Computed values

DFT-r2SCAN predicts that Co3Ge4La2Ru (P-4m2) has a density of states within about 0.4 eV of the Fermi energy of 0.575 states/eV per atom, an electron spin polarization in an energy window around EF of 7.47 % and a maximum local spin moment of 0.902 μB.
DFT (LDA) gives a neutral missing Zr atom (VZr) in AlCuZr (P31m) (27 atoms/cell) a density of states within about 0.4 eV of the Fermi energy of 0.616 states/eV per atom.
rMS-RPBEl predicts that W substituting for Ti in L12 TiAl3 (Pm-3m) (6.25% W) has a density of states within about 0.4 eV of the Fermi energy of 0.533 states/eV per atom.
DFT-HSE06 predicts that Ag2SnSbTe4 (P2/m) has a density of states within about 0.4 eV of the Fermi energy of 0.231 states/eV per atom.
BLYP gives Pt12W (Im-3) a density of states within about 0.4 eV of the Fermi energy of 1.088 states/eV per atom.
OFR2 predicts that AlGa7B16 (P6/mmm) has a density of states within about 0.4 eV of the Fermi energy of 0.160 states/eV per atom.
mBEEF gives Mo3Sn2V3 (R32) a density of states within about 0.4 eV of the Fermi energy of 0.563 states/eV per atom.
AM05 gives Au on the Ag site (AuAg) in AgCu3La2 (Fmmm) (1 in every 6 substituted) a density of states within about 0.4 eV of the Fermi energy of 0.678 states/eV per atom.